Calculated properties

Zr4N in Cmmm by TPSS -> density of states within about 0.2 eV of the Fermi level 0.693 states/eV per atom
Zr3MnO in #221, ε_[110] = -3%, uniaxial by r2SCAN+SOC -> density of states within about 0.2 eV of the Fermi level 0.684 states/eV per atom, largest spin moment on one atom 3.865 μB, largest orbital moment on one atom, in size 0.010 μB
BaRhCoSb2 in #119 by r2SCAN+rVV10 -> density of states within about 0.2 eV of the Fermi level 0.542 states/eV per atom, spin polarisation near the Fermi level 2.30 %, largest spin moment on one atom 1.610 μB
ordered RhSn1.5Ge0.5 in #42, at the lattice parameters of Rh2InSn3 by r2SCAN -> density of states within about 0.2 eV of the Fermi level 0.394 states/eV per atom
Sc3Pd2Ni in #123 by r2SCAN+rVV10 -> density of states within about 0.2 eV of the Fermi level 0.570 states/eV per atom
RaAu2F6 in #71 by r2SCAN -> density of states within about 0.2 eV of the Fermi level 0.169 states/eV per atom
CaYS2 in P4/mmm by vdW-DF3-opt2 -> density of states within about 0.2 eV of the Fermi level 0.287 states/eV per atom, mean Fermi velocity 7.944 10⁵ m/s
CaPtSi3 in #107 by r2SCAN+SOC -> density of states within about 0.2 eV of the Fermi level 0.256 states/eV per atom
SrRhGa3 in I4mm by HSE06 -> density of states within about 0.2 eV of the Fermi level 0.471 states/eV per atom
Nb2TiMo in #216 by LDA -> density of states within about 0.2 eV of the Fermi level 1.419 states/eV per atom, mean Fermi velocity 4.635 10⁵ m/s
VNbCSn in #187 by r2SCAN -> density of states within about 0.2 eV of the Fermi level 0.564 states/eV per atom
NbW in #227, ε_[001] = -1%, uniaxial by PBEsol -> density of states within about 0.2 eV of the Fermi level 0.611 states/eV per atom, mean Fermi velocity 7.710 10⁵ m/s, energy relative to the unstrained cell 1.623 meV/atom, uniaxial stress, positive in tension -3.182 GPa
YAl2S3 in #164 by HSE06 -> density of states within about 0.2 eV of the Fermi level 0.280 states/eV per atom, shear modulus (Hill average) 58.47 GPa, Young's modulus (Hill average) 143.0 GPa, elastic constant C11 164.4 GPa, elastic constant C12 41.28 GPa, elastic constant C13 54.54 GPa
L12 Fe3Ga by optB86b-vdW -> density of states within about 0.2 eV of the Fermi level 0.565 states/eV per atom, mean Fermi velocity 2.679 10⁵ m/s, spin polarisation near the Fermi level -10.35 %, largest spin moment on one atom 2.315 μB [observed: Fe3Ga (Fm-3m): ordered moment = 2.18 μB (for Fe, 298 K, site D)]
cubic perovskite BaNbO3 in #221, under 5 GPa by WC -> density of states within about 0.2 eV of the Fermi level 0.233 states/eV per atom
Ti2CuAl3 in #65, at the lattice parameters of Ti2PtAl3 by r2SCAN -> density of states within about 0.2 eV of the Fermi level 0.501 states/eV per atom, Drude plasma energy (mean over directions) 3.557 eV, resistivity times mean free path, ρλ (mean over directions) 17.27 10⁻¹⁶ Ω m²
BaCuGaSn2 in #107 by HISS -> density of states within about 0.2 eV of the Fermi level 0.172 states/eV per atom
Ni3InSn2 in #191 by N12 (remark: doubtful) -> density of states within about 0.2 eV of the Fermi level 0.320 states/eV per atom
HfZrGeN in P-6m2, on the lattice of HfZrSnN by HSE06 -> density of states within about 0.2 eV of the Fermi level 0.349 states/eV per atom
CaCdSi in P4/nmm by AM05 -> density of states within about 0.2 eV of the Fermi level 0.223 states/eV per atom
Zr4AgAl3 in I4/mmm by HSE06 -> density of states within about 0.2 eV of the Fermi level 0.626 states/eV per atom
Ta2W5 in #166 by HSE06 -> density of states within about 0.2 eV of the Fermi level 0.318 states/eV per atom
D022 VAl3, ε_[100] = -0.8%, uniaxial by r2SCAN -> density of states within about 0.2 eV of the Fermi level 0.213 states/eV per atom, mean Fermi velocity 2.043 10⁵ m/s, energy relative to the unstrained cell 0.589 meV/atom, uniaxial stress, positive in tension -1.627 GPa
TiVMo2O6 in R3, +2.4% biaxial strain in the (0001) plane by GAM -> density of states within about 0.2 eV of the Fermi level 0.473 states/eV per atom, spin polarisation near the Fermi level 72.17 %, largest spin moment on one atom 1.668 μB
Au2AgAl in #71 by PBEsol -> density of states within about 0.2 eV of the Fermi level 0.281 states/eV per atom, mean Fermi velocity 10.50 10⁵ m/s, shear modulus (Hill average) 27.30 GPa, Young's modulus (Hill average) 76.91 GPa, Drude plasma energy (mean over directions) 7.677 eV, resistivity times mean free path, ρλ (mean over directions) 9.767 10⁻¹⁶ Ω m²
HfIrAuIn in #216, at the lattice parameters of HfIrCuIn by HSE06 -> density of states within about 0.2 eV of the Fermi level 0.416 states/eV per atom, mean Fermi velocity 6.471 10⁵ m/s
Hf2AgCu in #99 by HSE06 -> density of states within about 0.2 eV of the Fermi level 0.443 states/eV per atom, mean Fermi velocity 5.187 10⁵ m/s
HfZrIn in #129, (110) in-plane biaxial strain of -3.6%, no out-of-plane cell relaxation by r2SCAN -> density of states within about 0.2 eV of the Fermi level 0.776 states/eV per atom, energy relative to the unstrained cell 52.56 meV/atom, mean in-plane stress, positive in tension -11.12 GPa
Lu2PdAg in #123, uniaxial ε_[110] = +1.5%, ε⊥ = 0 by HSE06 (remark: doubtful) -> density of states within about 0.2 eV of the Fermi level 0.515 states/eV per atom, mean Fermi velocity 7.301 10⁵ m/s
Pb3BeN2O in #123 by BLYP -> density of states within about 0.2 eV of the Fermi level 0.279 states/eV per atom
FeNi4 in Immm, +1.5% biaxial strain in the (100) plane by WC -> density of states within about 0.2 eV of the Fermi level 1.200 states/eV per atom, spin polarisation near the Fermi level -72.85 %, largest spin moment on one atom 2.721 μB
Sr2Pd2Ag in #71, strained +1.5% in shear between [010] and [100] by PBEsol -> density of states within about 0.2 eV of the Fermi level 0.336 states/eV per atom, energy relative to the unstrained cell 0.628 meV/atom, shear stress 0.557 GPa